Computed values

Compound, Case, Theory, Remark, Stable charge across the gap of GaN [e]
a Ga dangling bond (backed by three N) with Zn in place of the Ga near the interface of Al2SiO5 on GaN(0001), "0.8 Å into the GaN from interface 1, the Ga face, (0001), of GaN against Al2SiO5", r²SCAN, one site in one model; shallow levels aren't counted, 0.00